DFT results

r²SCAN predicts that TaCo6Ga (P4/mmm, #123) has a DOS near EF (about ±0.4 eV) of 0.822 states/eV per atom, a spin polarization ratio near the Fermi energy of -72.01 % and a largest atomic spin magnetic moment of 1.803 μ_B.